With LDA, we obtain for Mg3Ni20B6 in Fm-3m (remark: doubtful) a N(E) within ~0.4 eV of E_F of 0.718 states/eV per atom.

Calculations on the N_O defect (site 3 of 4) in ordered Zr0.25Ti0.75O2 in P2, #3 (site fraction 1/16) with B3LYP yield a theoretical HOMO-LUMO gap of 2.603 eV, a net magnetic moment of the simulation cell (spin only) of 1 μ_B and a highest spin moment of any atom of 0.619 μ_B.

With PBE, we obtain for a CdHgZnTe3(0 1 0) slab in Cm, #8 (6.9 Å slab) a surface formation energy of 0.19 J m⁻².

With rev-vdW-DF2, we obtain for a 2D sheet of CdCl2 in R-3m, #166 (2L) an E_vac − E_CBM of 4.50 eV.

Calculations on the (110) surface of TaNbC2 in P4/mmm (8.9 Å film) with PBE (remark: doubtful) yield a N(E) within ~0.2 eV of E_F of 0.421 states/eV per atom.

Calculations on a 2D sheet of Tl2O in R-3m, #166 (3L) with LDA yield a cleavage energy of 0.30 J m⁻².

With MACE-MPA-0 (machine-learned potential), we obtain for Sn substituting for Ti in rock-salt TiN in Fm-3m (1 in 16) an energy of substitution of 6.27 eV.

With MACE-MPA-0 (machine-learned potential), we obtain for La2Pd2Cd in P4/mbm, #127 a V/N of 25.3 Å³/atom.

Calculations on the Cl_O defect (next to 2 Pb) in Ruddlesden-Popper Ba2PbO4 in I4/mmm, #139 (x_Cl = 25%) with PBEsol yield a lattice parameter c of 13.78 angstrom, a ⟨d_NN⟩ (dopant site, 2-fold coordination) of 2.592 angstrom and an atomic volume change ΔΩ/Ω_0 of 28.31 %.

With revPBE, we obtain for the (010) surface of TiSi in Cmmm (10.5 Å film) (remark: doubtful: it includes the strain energy of another functional's geometry) a surface formation energy of 1.00 J m⁻².

With AM05, we obtain for Cs8Mg4Sb3AsI4 in P1, #1 (remark: doubtful) an orientationally averaged effective hole mass (harmonic average) of 1.344 m₀.

With PBEsol, we obtain for NiPdCo4S8 in F-43m, #216 a formation energy per atom of -0.55 eV/atom.

Calculations on Cd2Al4Se3S5 in Cm, #8 with PBE+D3(BJ) (remark: doubtful) yield an orientationally averaged effective hole mass (harmonic average) of 0.600 m₀.

Calculations on the Ga_Ge defect (site 2 of 2) in HfZrGe2O8 in I-4, #82 (site fraction 1/4) with PBE yield a unit cell dimension a of 4.934 angstrom, a lattice parameter c of 10.64 angstrom, a ⟨d_NN⟩ (dopant site, 4-fold coordination) of 1.879 angstrom and an atomic volume change ΔΩ/Ω_0 of 0.879 %.

Calculations on a PtIrGeSi(1 0 0) slab in Pmn21, #31 (5.4 Å slab) with PBEsol yield a theoretical energy band gap of 0.00 eV.

Calculations on Ag7Cu6Al in Pm, #6 with PBEsol yield a N(E) within ~0.4 eV of E_F of 0.290 states/eV per atom.

With PBE, we obtain for Ca3MgO4 in Pm-3m, #221 a V/N of 13.1 Å³/atom.

Calculations on ordered Ta0.5Nb0.5N in C2, #5 with PBE yield an orientationally averaged effective hole mass (harmonic average) of 0.178 m₀.

With PBE, we obtain for a Nb2WMo2(0 1 0) slab in Fmm2, #42 (6.8 Å slab) a work function φ of 4.67 eV.

With PBEsol, we obtain for a L12 TiCo3(1 1 1) slab in Pm-3m, #221 (4.1 Å slab) an average nearest-neighbor distance ⟨d_NN⟩ of 2.398 angstrom, a height difference between the highest and lowest nuclei in the film of 2.139 angstrom and a smallest interatomic separation of 2.373 angstrom.

With r²SCAN, we obtain for Pd3AuInSn in P3m1 a N(E) within ~0.4 eV of E_F of 0.362 states/eV per atom.

Calculations on Lu2TaNbO8 in I-4m2 with PBE yield an excess enthalpy over a mechanical mixture of I41/amd LuNbO4 and I41/amd LuTaO4 of 0.045 meV/atom.

Calculations on Hf2MoWO10 in Cm, #8 with PBE yield a formation energy per atom of -2.59 eV/atom.

Calculations on an In2GaNAs2(1 0 0) slab in Imm2, #44 (3.9 Å slab) with PBE yield an IP of 5.29 eV.